Computed values

At the PBEsol+D3(BJ) level, a 2D sheet of 1T-tin disulfide (1 layer) shows a hole effective mass (harmonic mean over directions) of 0.463 m₀. According to DFT-PBE, Zn incorporated on the Sc sublattice (ZnSc) in rhombohedral ScGaO3 [#148] (1 in 8) has a total spin magnetic moment of the cell of 0.999 μ_B and a largest on-site spin moment of 0.083 μ_B. At the DFT-PBEsol level, a (0001) thin film of Mg3Au (about 8 Å thick, with In for the outermost Mg) shows a DOS near EF (about ±0.2 eV) of 0.373 states/eV per atom. At the DFT-r2SCAN level, monoclinic RuCoSi2(001) [#4] (9.1 Å film) shows an E_vac − EF of 4.46 eV. At the DFT-HSE06 level, monoclinic TiGe2O6(001) [#5] (5.9 Å film) shows a conduction band minimum below the vacuum level of 4.52 eV. At the DFT-r2SCAN level, a neutral missing Ti atom (Va(Ti)) (next to 6 N) in trigonal Ti2VCN2 [#156] (24-atom cell, from the pure elements) (remark: doubtful: it includes the strain energy of another functional's geometry) shows a defect formation energy of 3.36 eV. According to DFT-r2SCAN, P substituting for S (3-fold site) in a sheet of Bi4S3Te3 (1 in 6) has a substitution energy of 1.95 eV. According to SCAN, a sheet of Mo2S3Se [Pm] (1 layer) (remark: doubtful) has a conduction band minimum below the vacuum level of 4.54 eV.